Computed values

otherwise adsorbate-free Ge(001)-(2×1), reaction Si2H5* → SiH2* + SiH3* (decomposition of an adsorbed fragment; the group's SiH3 moves to a surface Ge atom that is three or more bonds from its site, and its Si atom bonds to a surface Ge atom that is two bonds from its site) at the two atoms of one dimer (Ge-Si2H5 and Ge-H), 2.56 nm² cell by rev-vdW-DF2//r²SCAN+rVV10 (remark: r2SCAN+rVV10 missed its lab check on barriers; a higher saddle may lie on the way; a lower path may exist; a state with two lone dangling bonds may have a lower, spin-polarized form; other bonds change too; the reference surface relaxed to a lower form) -> forward reaction barrier, Ea,fwd 1.98 eV, barrier for the reverse reaction 1.52 eV
Cl-Si(100) surface (2×1, 1 Cl on each dimer atom), etch step (*Si)SiCl3 + H2O(g) → *SiH + SiCl3(OH)(g) (H2O breaking the last Si-Si back bond; once the site has reacted with 2 Cl2), 1.18 nm² cell by RPBE//r²SCAN+rVV10 (remark: r2SCAN+rVV10 missed its lab check on barriers; includes the strain of a crowded layer; the saddle covers only part of the step; the saddle may be that of another motion) -> ΔE‡ relative to the adsorbed reactants 0.29 eV, energy of the transition state with respect to the infinitely separated reactants 0.77 eV, ΔE_overall (maximum of later-state minus earlier-state energy, incl. desorption) 0.77 eV